Calculated properties

Al₃AuLa in I4mm, No. 107 was studied in DFT (PBEsol), where its N(E) within ~0.4 eV of E_F equals 0.291 states/eV per atom.